Computed values

electron-induced ion-pair dissociation of gaseous WOCl4(AsH3) into AsH3⁺ and WOCl4⁻ by PBE0-D3(BJ)//ωB97X-D3(BJ) (remark: not checked against measurements) → thermochemical threshold energy at 0 K 6.50 eV
a-SiO2 slab with 4.1 surface OH per nm², reaction O-[C8H11O2Si]* + Hf(NMe2)4 → O-Hf(NMe2)3* + [C8H11O2Si]NMe2 (Hf(NMe2)4 = tetrakis(dimethylamido)hafnium) at a full inhibitor layer of trimethoxy(phenyl)silane (bound by SiPh(OMe)3 + H* → SiC8H11O2* + CH4O; 2.1 per nm²), less one molecule per cell,, A = 1.45 nm², P = 10 Pa by transition-state theory on ωB97M-V//r²SCAN+rVV10 (remark: not checked against measurements; from a constrained structure, not a true saddle; one patch of a glass that a learned potential made; the reference layer relaxed to a lower form; the slab has a lower form; with estimated vibrations) → log10 of the net rate per site in s⁻¹, ignoring competing reactions (150 °C) -3.6, log10 of the net rate per site in s⁻¹, ignoring competing reactions (250 °C) -3.8, log10 of the net rate per site in s⁻¹, ignoring competing reactions (350 °C) -3.9
SiHClBr + Cl channel of gas-phase SiHCl2Br dissociation by r²SCAN-D4//ωB97X-D3(BJ) (remark: not checked against measurements) → bond dissociation energy at 0 K 4.55 eV
an isolated pair of neutral C and Ga atoms, lowest electronic state found, relative to the separate atoms by scalar-relativistic CCSD(T) (remark: not checked against measurements) → interaction energy (0.4 Å apart) 764.2 eV, interaction energy (0.45 Å apart) 543.6 eV, interaction energy (0.5 Å apart) 389.0 eV, interaction energy (0.6 Å apart) 210.3 eV, interaction energy (0.7 Å apart) 121.8 eV, interaction energy (0.8 Å apart) 74.24 eV
a-HfO2 slab with 6.7 surface OH per nm², reaction O-H* + Ru(EtCp)2 → O-Ru(EtCp)* + EtCpH (Ru(EtCp)2 = bis(ethylcyclopentadienyl)ruthenium) at a full inhibitor layer of trimethoxy(propyl)silane (bound by Si(nPr)(OMe)3 + H* → SiC5H13O2* + CH4O; 2.5 per nm²), A = 1.19 nm², P = 10 Pa by transition-state theory on r²SCAN+rVV10 (remark: not checked against measurements; from a constrained structure, not a true saddle; one patch of a glass that a learned potential made; the final products' energy is unknown; with estimated vibrations) → log10 of the net rate per site in s⁻¹, ignoring competing reactions (150 °C) -49.1, log10 of the net rate per site in s⁻¹, ignoring competing reactions (250 °C) -40.0, log10 of the net rate per site in s⁻¹, ignoring competing reactions (350 °C) -33.9
cyclo-C(CH2CH3)CH2CH2CH2CH2_ads at the Rh(211) surface by rev-vdW-DF2 → net Bader charge on the adsorbate 0.03 e, work function change on adsorption (one adsorbate per 1.07 nm²) -1.01 eV, highest harmonic wavenumber of the adsorbate 3009 cm-1
the gas-phase dissociation NbOF2 → NbF2 + O by r²SCAN-D4//ωB97X-D3(BJ) (remark: not checked against measurements) → bond dissociation energy at 0 K 7.36 eV
pair of neutral Mn and Cd atoms in vacuum, lowest potential curve found, separated-atom asymptote set to zero by scalar-relativistic Hartree-Fock (remark: not checked against measurements) → interaction energy (0.3 Å apart) 7760.7 eV, interaction energy (0.35 Å apart) 5221.9 eV, interaction energy (0.4 Å apart) 3642.1 eV, interaction energy (0.45 Å apart) 2625.0 eV, interaction energy (0.5 Å apart) 1942.2 eV, interaction energy (0.6 Å apart) 1047.6 eV
pair of neutral Ba and Ta atoms in vacuum, lowest-energy state found, μ > 0 for Ta(δ+) polarity by scalar-relativistic r²SCAN → dipole moment (2.6 Å apart) -7.19 D
reaction dmap* → CH3N(CH3)CHCH(CH3)O* + H* on Si-terminated NiSi2(111), dmap: 1-dimethylamino-2-propoxide by rev-vdW-DF2 (remark: the barrier may be too low, as DFT didn't follow the whole path) → C-H distance in the transition state (breaking bond) 2.03 Å, magnitude of the transition state's imaginary frequency (rigid slab) 48 cm-1, net Bader charge on the adsorbate in the transition state -0.87 e, zero-point correction to the forward barrier -0.19 eV
zinc-blende BP (F-43m), Ta on B's site, charge +2, Ta relaxed off the site, no free-carrier scattering, 1e20 defects/cm³ by HSE06 (partly with r²SCAN force constants) + T-matrix and Boltzmann transport (remark: the same calculation in r2SCAN missed its lab check on dopants that give free carriers; from a small supercell, whose images affect the defect strongly) → lattice thermal conductivity at 200 K 142 W/(m K), lattice thermal conductivity at 400 K 86.8 W/(m K), lattice thermal conductivity at 600 K 68.4 W/(m K)
In-Ga-Zn oxide (amorphous, 4:1:1 metal atomic ratio), O atom (bonded to 4 In at 2.07 to 2.32 Å), non-defective cell, melt-quench realization 3 by LAK on r²SCAN geometries (remark: such values missed their lab check; a learned potential made the glass) → quadrupole coupling C_Q of ¹⁷O -2.51 MHz
gaseous SnCl2(SMe2)⁺, doublet, cation of: dichloro(dimethyl sulfide)tin by ωB97X-D3(BJ) → zero-point energy 2.199 eV
amorphous indium-zinc oxide (1:1 In:Zn), O atom (bonded to 2 In and 2 Zn; 3.82 Å from the defect) at interstitial H (charge -1; as H on metal; nearest metals Zn at 1.7 Å, Zn at 1.8 Å, In at 2.8 Å, Zn at 2.9 Å and Zn at 3.1 Å) by HSE06 on r²SCAN geometries (remark: such values missed their lab check; a learned potential made the glass; usually not the lowest form at this charge) → quadrupole coupling C_Q of ¹⁷O 2.34 MHz
bare (110) face of RuAl, Cl atom (bonded to Al and 2 Ru of the surface; one of 2 alike) of reacted NbCl5 (split into Cl3Nb (on Al and Ru) and 2 × Cl (on Al and Ru)), surface concentration Γ = 1.00 nm⁻² by RPBE ΔSCF on r²SCAN+rVV10 geometries (remark: not checked against measurements; other products may be lower) → core-level Cl 2p3/2 binding-energy shift (relative to Cl bonded to Nb in gaseous NbCl5, the mean over its unlike such atoms, after adding the adsorbate-free surface's work function) -2.28 eV
Ru(CO)2 on the (0001) surface of ruthenium precovered with 3.9 nitrogen atoms per nm², lateral cell area: 1.02 nm² by rev-vdW-DF2 (remark: the search may have missed a lower arrangement of the layer) → shortest bond from adsorbate Ru to surface Ru 2.61 Å, longest Ru-C bond length within the adsorbate 1.90 Å, C-O bond length within the adsorbate 1.16 Å
Cu_6 cluster on the clean distorted cubic TaN(100) surface, lowest-energy geometry found, no chemical reaction with the support by PBEsol (remark: the same calculation in r2SCAN+rVV10 missed its lab check; a soft, vacancy-free slab, unlike the real crystal) → binding energy per atom against isolated adatoms (positive if bound) 0.85 eV, energy to detach one atom as an isolated adatom 1.28 eV, energy per atom relative to the bulk metal 0.84 eV, binding energy per atom against free atoms (positive if bound) 3.24 eV, energy to split into adsorbed clusters of 4 and 2 atoms 1.18 eV, energy to split into adsorbed clusters of 3 and 3 atoms 1.28 eV
an extra Cu atom in amorphous Zr2Al2O7, charge 0, mean over cells' lowest sites by PBEsol on r²SCAN geometries (remark: not checked against measurements; a learned potential made the glass; charge or spin leaves the guest in some cells; the glass settled further in some cells) → solution energy (against bulk Cu) 2.33 eV, solution energy (against a free Cu atom) -1.75 eV
clean Pt(111) surface, reaction MoCl5 → MoCl4* + Cl* at a full inhibitor layer of ethanol (bound by EtOH → C2H5O* + ½ H2; 4.2 per nm²), less one molecule per cell,, A = 1.67 nm², P = 10 Pa by transition-state theory on r²SCAN+rVV10 (remark: not checked against measurements; from a constrained structure, not a true saddle; the inhibitors move aside, over an unknown barrier; with estimated vibrations) → Arrhenius activation energy of the reaction from the adsorbed state (400 °C) 0.44 eV, log10 of the prefactor of the reaction from the adsorbed state in s⁻¹ (400 °C) 13.2, log10 of the rate constant of the reaction from the adsorbed state in s⁻¹ (400 °C) 9.9, log10 of the reverse rate constant in s⁻¹ (400 °C) 10.3, log10 of the forward rate per site in s⁻¹, ignoring the reverse reaction (400 °C) 4.1
titanium monosilicide (TiSi) (Pnma, No. 62), V_Ti–H complex, H coordinated by 3 Ti and 4 Si, vacancy formation energy included, H referenced to H2 gas and removed Ti to elemental Ti by r²SCAN+rVV10 on rescaled r²SCAN geometries (remark: not checked against measurements) → solution energy (without zero-point energy) 3.42 eV, solution energy (with zero-point energy from r2SCAN) 3.44 eV
CH3CNCH3(ads) → CH3CNCH2(ads) + H(ads) on IrAl(110) with mixed Al/Ir termination by harmonic transition-state theory on rev-vdW-DF2 (remark: this method missed its lab check on barriers; a stray imaginary mode, so a lower structure may lie near) → log10 of the forward rate constant in s⁻¹ (200 °C) 2.1, log10 of the forward rate constant in s⁻¹ (300 °C) 4.0, log10 of the forward rate constant in s⁻¹ (400 °C) 5.4, log10 of the backward rate constant in s⁻¹ (300 °C, per site at unit coverages) 7.0
SiF2 adsorbed on Ni/Si-terminated NiSi(111) by detailed balance with unit sticking on RPBE//rev-vdW-DF2 (remark: the same calculation in rev-vdW-DF2 missed its lab check on binding energies; some starts fell apart, so it may be short-lived) → log10 of the desorption rate constant in s⁻¹ (200 °C) -0.5, log10 of the desorption rate constant in s⁻¹ (300 °C) 2.5, log10 of the desorption rate constant in s⁻¹ (400 °C) 4.6
reaction of [Si(C2O4)(OH)4]²⁻ with C2H2O4 in water to give [Si(C2O4)2(OH)2]²⁻ plus 2 H2O, ligand, in any protonation state: oxalate by ωB97M-V/SMD//B3LYP-D4 with no outer waters (remark: not checked against measurements, and ωB97M-V/SMD's mean absolute error on binding constants is 8.1 log units) → log10 of the equilibrium constant at 25 °C 18.6, standard Gibbs energy of reaction at 25 °C -106.3 kJ/mol
gas-phase reaction LaCl2(NiPr2) → LaCl2 + NiPr2 by a collision-limit estimate on r²SCAN-D4//PBE0-D3(BJ) (remark: not checked against measurements) → log10 of an upper bound on the high-pressure rate constant in s⁻¹ (200 °C) -19.0, log10 of an upper bound on the high-pressure rate constant in s⁻¹ (300 °C) -12.3, log10 of an upper bound on the high-pressure rate constant in s⁻¹ (400 °C) -7.5
brookite TiO2 with 2 Ca for Ti and 2 O vacancies in 8 formula units, lowest arrangement found, stress-free, space group P21 by HSE06 on r²SCAN+rVV10 geometries (remark: not checked against measurements; the brookite cell is probably only metastable; the brookite cell is partly reconstructed; the brookite cell's phonons weren't tested) → calculated band gap 4.5 eV
conversion of aqueous [Ni(H2O)6]²⁺ to [Ni(C2H2N3)(H2O)5]⁺ by uptake of C2H2N3⁻ and loss of H2O, ligand, in any protonation state: 1,2,4-triazole by ωB97M-V/SMD//B3LYP-D4 with no outer waters (remark: this method missed its lab check; the method's mean absolute error on like measurements is 8.1 log units) → log10 of the binding constant at 25 °C 10.6, standard Gibbs energy of reaction at 25 °C -60.7 kJ/mol
excess oxygen atom in a-W4N, in one cell, at the highest saddle of the easiest endless path, with nearby atoms W 2.00, W 2.00, W 2.10, W 2.11 Å away by r2SCAN (remark: a learned potential made the glass; no mode is imaginary here, as the unstable one also moves the host) → vibrational frequency of O in the fixed host (lowest of three modes) 341 cm⁻¹, vibrational frequency of O in the fixed host (middle of three modes) 422 cm⁻¹, vibrational frequency of O in the fixed host (highest of three modes) 669 cm⁻¹
dissociative attachment process e + Te(SiH3)Cl → Cl⁻ + Te(SiH3) in the gas phase by ωB97M-V//ωB97X-D3(BJ) (remark: not checked against measurements) → thermochemical threshold energy at 0 K -1.10 eV
the reaction MoO2Cl2* → MoOCl2* + O* on Mo(110) precovered with 10.7 Si per nm², 1.12 nm² cell by r²SCAN+rVV10//rev-vdW-DF2 (remark: the same calculation in rev-vdW-DF2 missed its lab check on clean surfaces' barriers; the barrier may be too high, as the path starts above the reactants' lowest state; the saddle has no imaginary mode on a rigid slab; the surface itself rearranges) → energy of the transition state relative to the gas-phase reactant -1.82 eV, energy of the transition state less that on the clean surface, both relative to the gas 3.39 eV
amorphous In-Ga-Zn oxide (In:Ga:Zn = 5:1:3), O atom (bonded to 2 In and 2 Zn; 3.32 Å from the defect) at an O vacancy (charge +2; the missing O was bonded to 1 Ga and 2 Zn; nearest metals Zn at 2.4 Å, Ga at 2.5 Å, Zn at 2.7 Å, Zn at 3.0 Å and Zn at 3.4 Å) by r2SCAN (remark: such values missed their lab check; a learned potential made the glass; includes a lasting rearrangement of the glass) → quadrupole coupling C_Q of ¹⁷O -2.43 MHz, field-gradient asymmetry η 0.73
pair of neutral Ar and Sb atoms in vacuum, energies in the center-of-mass system, collision at zero impact parameter, lowest state found by scalar-relativistic PBE0 (remark: not checked against measurements) → distance of closest approach (at 1000 eV) 0.595 Å, distance of closest approach (at 3000 eV) 0.4011 Å
amorphous indium-zinc oxide (2:1 In:Zn), O atom (bonded to 3 In and 1 Zn at 2.01 to 2.23 Å), non-defective cell, melt-quench realization 1 by LAK on r²SCAN geometries (remark: such values missed their lab check; a learned potential made the glass) → quadrupole coupling C_Q of ¹⁷O -2.80 MHz